Simulation summary

crystal & symmetry & case & theory & EA [eV] \\
\hline
ordered Mg0.5Hg0.5Se(110) & I-42d, tetragonal & 4.2 Å thick film & HSE12 & 3.48 \\